Calculated properties

Crystal; Symmetry; System; Method; Work function [eV]
tetragonal Cu-Au-Sn compound CuAuSn; I4/mmm, tetragonal; (114) surface; r2SCAN meta-GGA; 4.56